amorphous HfO2 with 6.7 OH per nm², surface Hf atom (bonded to 6 O, and to Cl of the adsorbate; 3.3 Å below the adsorbate-free surface's top heavy atom) beside intact adsorbed AlCl3, coverage 0.84 per nm² by HSE06 ΔSCF on r2SCAN+rVV10 geometries (remark: its lab check passed, but had no case like this; one small patch, and a learned potential made the glass; a bond of the surface opens; less sure for a transition metal in a compound) -> Hf 4f7/2 CLS relative to the substrate component 0.35 eV
α-cristobalite-type SiO₂(101) with a surface NH₂ concentration of 4.9 × 10¹⁸ m⁻², Hf atom (in C9H24HfN3; bonded to 3 N, and to 2 N of the surface) of the adsorbed product of the step N-H* + Hf(NEtMe)4 → N-Hf(NEtMe)3* + HNEtMe, surface concentration Γ = 0.61 nm⁻² by r2SCAN ΔSCF on r2SCAN+rVV10 geometries (remark: not checked against measurements; one of several forms of this termination; the surface is metastable, as it has a lower form; the product may have lower forms; less sure for a transition metal in a compound) -> Hf 4f7/2 XPS chemical shift vs. Hf bonded to 4 N in TEMAHf vapor -0.51 eV, initial-state part of the Hf 4f7/2 shift (relative to Hf bonded to 4 N in gaseous Hf(NEtMe)4) 0.02 eV, final-state (screening) part of the Hf 4f7/2 shift (relative to Hf bonded to 4 N in gaseous Hf(NEtMe)4) -0.53 eV
Si₃N₄(0001) (β phase, NH₂: 6.0 nm⁻², NH: 6.0 nm⁻²), Hf atom (in C3H12HfN3; bonded to 3 N, and to 2 N of the surface) of the adsorbed product of the step N-Hf(NH2)(NEtMe)2* + NH3 → N-Hf(NH2)2(NEtMe)* + HNEtMe (earlier: Hf(NEtMe)4 binds at N-H and loses NEtMe as HNEtMe, then NH3 replaces the grafted group's NEtMe with NH2, releasing HNEtMe), surface concentration Γ = 0.67 nm⁻² by PBEsol ΔSCF on r2SCAN+rVV10 geometries (remark: not checked against measurements; the product may have lower forms; less sure for a transition metal in a compound) -> Hf 4f7/2 XPS chemical shift vs. Hf bonded to 4 N in TEMAHf vapor -0.79 eV